At the vdW-DF level, the (110) surface of ScAuAgGa (space group F-43m) (6.9 Å film) (remark: doubtful: it includes the strain energy of another functional's geometry) shows an E_surf of 1.0 J/m².
At the DFT-PBEsol level, a (0 0 1)-oriented YIr4Ge6 surface (space group I-42m) (8.9 Å thin film) shows an E_surf of 1.3 J/m².
According to PET-MAD-S 1.6 (machine-learned potential), the (010) surface of SrLaO4 (space group Cm) (10.1 Å film) has an E_surf of 0.9 J/m².
According to DFT-PBEsol, a (0 0 1)-oriented In2BiTe surface (space group Cmcm) (9.2 Å thin film) has an E_surf of 0.3 J/m².
At the DFT (r2SCAN) level, a (1 1 0)-oriented Ta2MoPd surface (space group P4/mmm) (9.1 Å thin film) shows an E_surf of 2.3 J/m².
At the PET-MAD-S 1.6 (machine-learned potential) level, the (100) surface of NbPd7 (space group I4/mmm) (3.9 Å film) shows an E_surf of 1.9 J/m².
According to DFT (LDA), a (1 0 0)-oriented MnPt2Cu6 surface (space group C2/m) (5.3 Å thin film) (remark: not the ground state; doubtful: it includes the strain energy of another functional's geometry) has an E_surf of 2.5 J/m².
According to DFT (LDA), the (11-20) surface of V2CGe (space group R3m) (8.8 Å film) (remark: doubtful: it includes the strain energy of another functional's geometry) has an E_surf of 2.9 J/m².
At the DFT (r2SCAN) level, a (10-10)-oriented Ca2Ag surface (space group P-62m) (7.1 Å thin film) shows an E_surf of 0.6 J/m².
According to PET-MAD-S 1.6 (machine-learned potential), a (11-20)-oriented Ga2Al3PAs4 surface (space group R3m) (8.0 Å thin film) has an E_surf of 0.8 J/m².
According to HISS, a (1 1 1)-oriented Mg3Ga surface (space group Pm-3m) (12.4 Å thin film) (remark: doubtful: it includes the strain energy of another functional's geometry) has an E_surf of 0.6 J/m².
At the DFT (r2SCAN) level, a (1 1 0)-oriented ZrAg2In surface (space group Fm-3m) (9.5 Å thin film) shows an E_surf of 1.2 J/m².
According to DFT-PBEsol, the (11-20) surface of Ru7Co (space group P-6m2) (6.7 Å film) has an E_surf of 3.7 J/m².
At the r²SCAN+rVV10 level, a (10-10)-oriented LiYCu2P2 surface (space group P-3m1) (10.2 Å thin film) shows an E_surf of 1.8 J/m².
At the r²SCAN+SOC level, a (0 1 0)-oriented PdTeSe surface (space group P21/m) (9.8 Å thin film) (remark: doubtful: it includes the strain energy of another functional's geometry) shows an E_surf of 0.7 J/m².
According to SevenNet-0 (machine-learned potential), a (0 0 1)-oriented Ba4In2O surface (space group I41/amd) (15.2 Å thin film) has an E_surf of 0.2 J/m².
According to PET-OMat-S (machine-learned potential), a (1 1 0)-oriented AgAuPdSn surface (space group F-43m) (18.4 Å thin film) (remark: doubtful: the cells may differ in a second way, such as a distortion that only some of them made, so their differences needn't come from the stated change) has an E_surf of 0.6 J/m².
According to DFT (r2SCAN), a (0 0 1)-oriented Ag2Zn8Ga surface (space group C2/m) (19.0 Å thin film) has an E_surf of 1.0 J/m².
According to DFT (r2SCAN), a (1 1 0)-oriented Ca5PdAg4 surface (space group P4/mmm) (7.6 Å thin film) has an E_surf of 0.7 J/m².
According to MACE-MPA-0 (machine-learned potential), a (1 1 0)-oriented ScPd2Pb surface (space group Fm-3m) (4.7 Å thin film) has an E_surf of 0.7 J/m².
According to PET-OMat-S (machine-learned potential), a (11-20)-oriented BaAgBi surface (space group P-6m2) (9.7 Å thin film) has an E_surf of 0.5 J/m².
According to PET-MAD-S 1.6 (machine-learned potential), a (1 0 0)-oriented PdCuGa surface (space group I4mm) (4.6 Å thin film) has an E_surf of 1.6 J/m².
According to hybrid DFT (HSE06), the (110) surface of Sc4GeTe4 (space group C2/m) (11.3 Å film) (remark: doubtful: it includes the strain energy of another functional's geometry) has an E_surf of 1.0 J/m².
At the r²SCAN+rVV10 level, a (10-11)-oriented ZrCr6Ge6 surface (space group P6/mmm) (3.8 Å thin film) (remark: doubtful: it includes the strain energy of another functional's geometry) shows an E_surf of 1.8 J/m².